DFT results

The Sb–N complex (Sb_Si–N_i) in silicon (Si) (charge +1, spin 1/2, about Cs symmetry, nucleus: Si with 4 Si at 2.33 to 2.36 Å, 3.72 Å from the atom with the most spin, mean of 2 alike) was studied in PBEsol on HSE06 geometries (remark: sensitive to the k-mesh; the isotropic part lacks core polarization), where its isotropic ²⁹Si hyperfine parameter A_iso equals -16.1 MHz and its b(²⁹Si) (A∥ = a + 2b) equals -3.33 MHz.

Within r2SCAN on HSE06 geometries, the Si–H complex (Si_N–H_i) in beta-silicon nitride (charge -1, spin 1/2, on the N site with 3 Si at a mean 1.74 Å, about C1 symmetry, nucleus: Si with 4 N at 1.71 to 1.74 Å, 4.75 Å from the atom with the most spin) (remark: this charge is never the stable one; the isotropic part lacks core polarization) is found to have an isotropic ²⁹Si hyperfine parameter A_iso of -23.1 MHz and a b(²⁹Si) (A∥ = a + 2b) of -1.31 MHz.

Within HSE06, the vacancy–H complex (Vac_Si–H_i) in α-quartz silica (P3221) (charge 0, spin 1/2, about C1 symmetry, nucleus: Si with 4 O at 1.59 to 1.71 Å, 2.46 Å from the atom with the most spin) (remark: the isotropic part lacks core polarization) is found to have an isotropic ²⁹Si hyperfine parameter A_iso of 9.56 MHz and a b(²⁹Si) (A∥ = a + 2b) of 0.62 MHz.

As on Si's site next to interstitial C in 4H-SiC (P63mc) (4H polytype, charge 0, spin 1/2, on the hexagonal site of Si, about Cs symmetry, nucleus: Si with 5 C at 1.85 to 2.16 Å, 2.16 Å from the atom with the most spin, mean of 2 alike) was studied in r2SCAN on HSE06 geometries (remark: the isotropic part lacks core polarization), where its isotropic ²⁹Si hyperfine parameter A_iso equals -37.4 MHz and its b(²⁹Si) (A∥ = a + 2b) equals -3.01 MHz.